First-principles data

Within harmonic transition-state theory on r2SCAN+rVV10//rev-vdW-DF2, SiClI₂* → SiI₂* + Cl* on the Ni/Si-terminated NiSi(010) surface (lattice parameters b < a < c) (remark: the same calculation in rev-vdW-DF2 missed its lab check on barriers) is found to have a log10 of the forward rate constant in s⁻¹ (200 °C) of 7.5, a log10 of the forward rate constant in s⁻¹ (300 °C) of 8.4, a log10 of the forward rate constant in s⁻¹ (400 °C) of 9.1 and a log10 of the backward rate constant in s⁻¹ (300 °C, per site at unit coverages) of -0.2.
Within harmonic transition-state theory on optB88-vdW//rev-vdW-DF2, the reaction Co(acac)3* → Co(acac)2* + acac* on Si-terminated CoSi2(111) precovered with 2.0 acac per nm² (1.49 nm² cell, acac: acetylacetonate) (remark: the same calculation in rev-vdW-DF2 missed its lab check on clean surfaces' barriers; the surface itself rearranges; a lower path may have been missed; DFT didn't follow the whole path; may be too fast, as any rise to the separated fragments isn't counted) is found to have a log10 of the forward rate constant in s⁻¹ (200 °C) of -4.9, a log10 of the forward rate constant in s⁻¹ (300 °C) of -2.3, a log10 of the forward rate constant in s⁻¹ (400 °C) of -0.4 and a log10 of the reaction probability per collision from the gas (300 °C, if the layer doesn't block it) of -10.4.